Computed values

DFT (PBE) run on ZrAl3 (space group I4/mmm), at the lattice parameters of TiAl3 finished: electronic DOS in a window of about ±0.2 eV centered on the Fermi energy = 0.338 states/eV per atom, average band velocity magnitude at EF = 5.835 10⁵ m/s
SCAN run on TaMo2N3 (space group P-3m1), at 9 GPa finished: electronic DOS in a window of about ±0.2 eV centered on the Fermi energy = 0.534 states/eV per atom